First-principles data

At the DFT-r2SCAN level, Ruddlesden–Popper Sr3Ti2O7 (I4/mmm, tetragonal) shows a G of 93 GPa and an elastic modulus (E) of 232 GPa.
At the DFT-r2SCAN level, antiperovskite La3AlN shows a G of 45 GPa and an elastic modulus (E) of 112 GPa.
According to r²SCAN+rVV10, AgCuSe2 (silver copper selenide) (C2/m, monoclinic) has a G of 13 GPa and an elastic modulus (E) of 35 GPa.
According to r²SCAN+rVV10, SbSe2 (C2/m) has a G of 14 GPa and an elastic modulus (E) of 35 GPa.
According to DFT-r2SCAN, Se4 Si1 Zn2 (I-42m, tetragonal) has a G of 25 GPa and an elastic modulus (E) of 62 GPa.
According to DFT-r2SCAN, hexagonal zirconium monoxide has a G of 127 GPa and an elastic modulus (E) of 316 GPa.
According to DFT-r2SCAN, TbNi12B6 (terbium nickel boride) (R-3m, rhombohedral) has a G of 105.9 GPa and an elastic modulus (E) of 273 GPa.
At the DFT-r2SCAN level, Mn6CoRu (Cmmm) shows a G of 76 GPa and an elastic modulus (E) of 187 GPa.
According to DFT-r2SCAN, magnesium nitride (P-3m1, trigonal) has a G of 49 GPa and an elastic modulus (E) of 130 GPa.
According to DFT-r2SCAN, LaIr2O6 (lanthanum iridium oxide) (P-31m, trigonal) has a G of 43 GPa and an elastic modulus (E) of 118 GPa.
At the r²SCAN+rVV10 level, As1 Cd1 Ge1 P1 Sn1 (P1, triclinic) shows a G of 31 GPa and an elastic modulus (E) of 81 GPa.
According to DFT-r2SCAN, Ca2Fe7O11 (calcium iron oxide) (C2/m, monoclinic) has a G of 78 GPa and an elastic modulus (E) of 205 GPa.
According to DFT-r2SCAN, Cl2 Se1 Sr2 (P-3m1, trigonal) has a G of 17 GPa and an elastic modulus (E) of 43 GPa.
At the DFT-r2SCAN level, Hf2ZnC (Cmcm) shows a G of 81 GPa and an elastic modulus (E) of 205 GPa.
At the DFT-r2SCAN level, Mg5CdO6 (magnesium cadmium oxide) (C2/m, monoclinic) shows a G of 108 GPa and an elastic modulus (E) of 265 GPa.
According to DFT-r2SCAN, the Nd-Fe-Al compound NdFe2Al (Pmma, orthorhombic) has a G of 47 GPa and an elastic modulus (E) of 117 GPa.
According to DFT-r2SCAN, Ca3(PO4)2 (R-3m) has a G of 49 GPa and an elastic modulus (E) of 129 GPa. Measurements on Ca3(PO4)2 (hexagonal, R3c) find a Young's modulus of 100 GPa (ceramic).
At the DFT-r2SCAN level, Ac2PuO6 (actinium plutonium oxide) (P-3m1, trigonal) shows a G of 48 GPa and an elastic modulus (E) of 129 GPa.
According to DFT-r2SCAN, ZnAl4As4Se (R3m) has a G of 42 GPa and an elastic modulus (E) of 105.1 GPa.
According to DFT-r2SCAN, Nb4CrSi3 (niobium chromium silicide) (I4/mcm, tetragonal) has a G of 114 GPa and an elastic modulus (E) of 283 GPa.
At the DFT-r2SCAN level, BaPt3Si (barium platinum silicide) (P4mm, tetragonal) shows a G of 48 GPa and an elastic modulus (E) of 128 GPa.
According to DFT-r2SCAN, ZnBeTe2 (P-4m2) has a G of 32 GPa and an elastic modulus (E) of 81 GPa.
At the DFT-r2SCAN level, TiNbAs (Pnma) shows a G of 90 GPa and an elastic modulus (E) of 228 GPa.
At the DFT-r2SCAN level, Sc3Ni2Si3 (scandium nickel silicide) (Cmcm, orthorhombic) shows a G of 82 GPa and an elastic modulus (E) of 203 GPa.